DFT results

We ran PBEsol on neutral cerium on the aluminum site (Ce_{Al}) in cubic Laves phase CeAl2 (24-atom host supercell) and found that its net spin moment of the cell is 5.099 μB and its largest spin moment on one atom is 0.487 μB.
We ran PBE+D3(BJ) on Pt substituting for Au in AuBr (P42/ncm) (1 in 16) (remark: doubtful) and found that its net spin moment of the cell is 0.326 μB and its largest spin moment on one atom is 0.116 μB.
When indium incorporated on the magnesium sublattice (In_{Mg}) in α-MgH2 (P4_2/mnm) (1 out of 16) is calculated with r2SCAN (remark: doubtful: the moment doesn't fit the electron count, so bands are partly filled on this k-mesh), the net spin moment of the cell is 0.556 μB and the largest spin moment on one atom is 0.158 μB.
When molybdenum incorporated on the indium sublattice (Mo_{In}) in indium gallium oxide (InGaO3) (R3c) (25% Mo doping) is calculated with PBE, the net spin moment of the cell is 2.951 μB and the largest spin moment on one atom is 2.277 μB.
We ran r2SCAN on As substituting for S in wurtzite MgS (P63mc) (2.78% As) and found that its net spin moment of the cell is 1.004 μB and its largest spin moment on one atom is 0.327 μB.
When nitrogen incorporated on the oxygen sublattice (N_{O}) (site 4 of 4) in Na2HPO4 (P2_1) (1 out of 16) is calculated with r2SCAN, the net spin moment of the cell is 1 μB.
When a neutral boron-site vacancy (V_{B}) (site 1 of 3) in AlB3N2P2 (Cm) (32-atom host supercell) is calculated with PBE+D3(BJ), the net spin moment of the cell is 1 μB and the largest spin moment on one atom is 0.132 μB.
When a neutral chlorine-site vacancy (V_{Cl}) in potassium platinum chloride (K2PtCl4) (P4/mmm) (28-atom host supercell) is calculated with r2SCAN, the net spin moment of the cell is 1 μB and the largest spin moment on one atom is 0.475 μB.
When N substituting for O (2-fold site) in Al2H3P3O9 (P63/m) (1 in 18) is calculated with PBE, the net spin moment of the cell is 1 μB and the largest spin moment on one atom is 0.473 μB.
We ran r2SCAN on antimony incorporated on the selenium sublattice (Sb_{Se}) in CdI2-type HfSe2 (1 out of 18) (remark: doubtful) and found that its net spin moment of the cell is 0.250 μB and its largest spin moment on one atom is 0.057 μB.
We ran LDA on a neutral sulfur-site vacancy (V_{S}) (site 2 of 3) in Mo2S3Te (P3m1) (24-atom host supercell) and found that its net spin moment of the cell is 0.001 μB and its largest spin moment on one atom is 0.000 μB.
When a neutral Mg vacancy (site 2 of 3) in Mg3Al2O6 (R3m) (44-atom cell) is calculated with r2SCAN, the net spin moment of the cell is 2 μB and the largest spin moment on one atom is 0.499 μB.
We ran PBEsol on zinc incorporated on the sodium sublattice (Zn_{Na}) in NaBiSSe (R3m) (1 out of 7) (remark: doubtful: the moment doesn't fit the electron count, so bands are partly filled on this k-mesh) and found that its net spin moment of the cell is 0.768 μB and its largest spin moment on one atom is 0.102 μB.
When a neutral zinc-site vacancy (V_{Zn}) in magnesium zinc oxide (MgZnO2) (P4/mmm) (32-atom host supercell) is calculated with HSE06 (remark: doubtful), the net spin moment of the cell is 2 μB.
When a neutral Na interstitial in Na6CdCl8 (Fm-3m) (30-atom cell) is calculated with PBEsol (remark: doubtful), the net spin moment of the cell is 0.006 μB and the largest spin moment on one atom is 0.001 μB.
When gallium incorporated on the germanium sublattice (Ga_{Ge}) in Ge3Si3N8 (R3) (1 out of 6) is calculated with LDA (remark: doubtful), the net spin moment of the cell is 0.114 μB and the largest spin moment on one atom is 0.040 μB.
When Bi substituting for Ti in ilmenite-type ZnTiO3 (R-3) (1 in 8) is calculated with PW91, the net spin moment of the cell is 0.971 μB and the largest spin moment on one atom is 0.131 μB.
We ran HSE06 on nickel incorporated on the indium sublattice (Ni_{In}) in zinc indium aluminum oxide (ZnInAlO4) (Imma) (1 out of 4) and found that its net spin moment of the cell is 1 μB and its largest spin moment on one atom is 0.852 μB.
We ran r²SCAN+D3(BJ)-ATM on a neutral arsenic-site vacancy (V_{As}) (site 4 of 5) in In6PAs5 (P3m1) (36-atom host supercell) (remark: doubtful: the moment doesn't fit the electron count, so bands are partly filled on this k-mesh) and found that its net spin moment of the cell is 0.875 μB and its largest spin moment on one atom is 0.065 μB.
We ran r2SCAN on a neutral niobium interstitial (Nb_{i}) in t-LaNbO4 (24-atom host supercell) and found that its net spin moment of the cell is 1 μB and its largest spin moment on one atom is 0.404 μB.
When silicon incorporated on the bismuth sublattice (Si_{Bi}) in rhombohedral BiFeO3 (1 out of 6) is calculated with PBEsol, the net spin moment of the cell is 0.978 μB and the largest spin moment on one atom is 3.723 μB.
When a neutral Sc vacancy in ScYO3 (C2/m) (30-atom cell) is calculated with PBE, the net spin moment of the cell is 1 μB and the largest spin moment on one atom is 0.498 μB.
When cobalt incorporated on the copper sublattice (Co_{Cu}) in gold copper oxide (AuCuO) (Cmme) (1 out of 8) is calculated with PBE+U, the net spin moment of the cell is 2.074 μB and the largest spin moment on one atom is 2.209 μB.
When a neutral cadmium-site vacancy (V_{Cd}) in magnesium cadmium zinc oxide (Mg2CdZnO4) (P3m1) (32-atom host supercell) is calculated with PBE+D3(BJ), the net spin moment of the cell is 1.965 μB and the largest spin moment on one atom is 0.422 μB.